Simulation summary

At the r2SCAN level, La2TiFeO6 (space group Fm-3m) shows a density of states within about 0.2 eV of the Fermi level of 0.252 states/eV per atom, a spin polarisation near the Fermi level of -99.79 % and a largest spin moment on one atom of 3.780 μB.